Simulation summary

Compound & Space group & System & Method & Remark & Result \\
\hline
added fluorine atom in amorphous Ta$_{2}$N & - & in one cell, at the most stable site, with nearby atoms Ta 2.15, Ta 2.19, Ta 2.26 Å away, without zero-point energy & RPBE on rescaled r²SCAN geometries & not checked against measurements; a learned potential made the glass & solution energy at the most stable site (per atom, from F2 gas) -2.78 eV \\
amorphous In-Ga-Zn-O (In:Ga:Zn = 1:3:2) & - & metal with a share of the trapped electrons at an O vacancy holding one H (charge -1; with two electrons trapped on metals) & r²SCAN ΔSCF & not checked against measurements; a learned potential made the glass; without the cell's charged background, about 0.2 eV higher per unit of positive charge; most sites may ionize in a larger cell; some sites include a lasting rearrangement of the glass; most sites are probably less stable than at charge +1 & core-level Zn 2p binding-energy shift (relative to its element's mean in the defect-free film, mean over 5 sites where that is Zn) -0.22 eV; core-level Zn 2p binding-energy shift (relative to its element's mean in the defect-free film, lowest of 5 sites where that is Zn) -0.83 eV; core-level Zn 2p binding-energy shift (relative to its element's mean in the defect-free film, highest of 5 sites where that is Zn) 0.38 eV \\
Si$_{32}$C$_{16}$O$_{48}$H$_{32}$ model of organosilicate glass (SiCOH) in which one bridge in four is CH$_{2}$ & - & reaction Si-C + H2 → Si-H + H-C of one molecule with one Si-C bond, at one 1.87 Å bond picked as typical, with the attacked Si bonded to 1 O and 3 C, and the leaving C to 2 H and 2 Si at angles of 109°, 110° and 116° to the bond & rev-vdW-DF2 on r²SCAN+rVV10 geometries & the same calculation in r2SCAN+rVV10 missed its lab check on reaction energies; the glass is a bond-switching model & reaction energy (from the free gas and the empty glass, negative if favourable) 0.34 eV \\
restructured surface of fluorine-containing amorphous Al$_{2}$O$_{3}$ following uptake of 1.8 HF per nm² & - & removal of one surface atom as AlF3(g), 1.11 nm² cell & RPBE//r²SCAN+rVV10 & not checked against measurements; a rebuilt layer, which a real surface needn't reach; an upper bound; one patch of a glass that a learned potential made & removal energy (at the easiest site found, with any ligands taken from the surface) 1.97 eV \\
Ru & P63/mmc & Sc on Ru's site at the coherent twin boundary on (10-11) & PBEsol on r²SCAN geometries & not checked against measurements; the reference site may not be converged & segregation energy (on the tighter site in the fault plane, negative if bound) 0.115 eV; segregation energy (on the lowest site near the fault, negative if bound) -0.467 eV \\
wurtzite AlN with Zn on 8.33% of the cation sites and Hf on 8.33% of the cation sites & - & (0001) film at +2% biaxial strain, one quasi-random Al40Zn4Hf4N48 cell & r²SCAN+rVV10 & this method missed its lab check & electromechanical coupling kt² 14.9 % \\
amorphous ternary oxide containing indium and gallium in a mole ratio of 1 to 5 & - & Ga atom (bonded to 4 O at 1.81 to 1.87 Å), defect-free, quenched sample 2 & r²SCAN with semicore states & such values missed their lab check; a learned potential made the glass & quadrupole coupling C_Q of ⁷¹Ga 23.8 MHz \\
splitting of chemisorbed HN(CH$_{3}$)$_{2}$ into adsorbed N(CH$_{3}$)$_{2}$ and a hydrogen adatom on Si-terminated Mo$_{3}$Si(110) & - & - & rev-vdW-DF2 & this method missed its lab check & activation barrier from the adsorbed reactant 1.14 eV; energy of the transition state relative to the gas-phase reactant -0.09 eV \\
a stack of monoclinic HfO2(001) between Ti3AlC(001) electrodes & - & - & DFT-HSE06 & one small model of the interface; run without spin & number of Bader electrons gained by the electrode per interface area -2.77 per nm² \\
ferroelectric LiTaO3 & R3c & C on Li's site & r²SCAN with HSE06 band edges & a further charge may be stable & highest stable charge 3 e; lowest stable charge 1 e \\
gaseous SnMeI3 & - & name: triiodo(methyl)tin & B2GP-PLYP-D3(BJ)//ωB97X-D3(BJ) & not checked against measurements; probably a little low, as the bonds to iodine come out too short & vertical electron affinity 0.93 eV; anion vertical detachment energy 2.80 eV \\
the aqueous half-reaction [Cu(OH)(H2O)5]⁺ + H⁺ + e⁻ ⇌ [Cu(H2O)4]⁺ + 2 H2O & - & - & ωB97M-V/C-PCM//B3LYP-D4 with no outer waters & the same calculation in ωB97M-V/SMD missed its lab check & standard reduction potential vs SHE 1.02 V \\
a-InGaZnO$_{4}$ model prepared by cooling at 270 K/ps & - & O atom (bonded to 1 In, 2 Ga and 1 Zn; 3.08 Å from the defect) at interstitial H (charge -1; as H on metal; nearest metals Ga at 1.6 Å, Zn at 3.0 Å, In at 3.0 Å, Zn at 3.1 Å and Ga at 3.2 Å) & LAK on r²SCAN geometries & such values missed their lab check; a learned potential made the glass; usually not the lowest form at this charge; includes a lasting rearrangement of the glass & quadrupole coupling C_Q of ¹⁷O -3.47 MHz \\
loss of one I atom from adsorbed SiClI$_{3}$ to the surface, forming SiClI$_{2}$* and I*, on Si-terminated TiSi$_{2}$ (C54) (111) & - & - & harmonic transition-state theory on RPBE//rev-vdW-DF2 & - & log10 of the backward rate constant in s⁻¹ (300 °C, per site at unit coverages) 1.0; log10 of the reaction probability per collision from the gas (300 °C) -11.0 \\
wurtzite Al0.75Sc0.25N with Lu on 4.17% of the cation sites & - & stress-free, one quasi-random Al34Sc12Lu2N48 cell, lowest unconstrained path found for polarization reversal in 48 formula units & HSE06 on r²SCAN+rVV10 geometries & - & calculated band gap (at the transition state) 4.0 eV \\
the aqueous equilibrium [Ni(H2O)6]²⁺ + NH3 ⇌ [Ni(NH3)(H2O)5]²⁺ + H2O & - & - & ωB97M-V/C-PCM//B3LYP-D4 with no outer waters & the same calculation in ωB97M-V/SMD missed its lab check & log10 of the binding constant at 25 °C 7.4 \\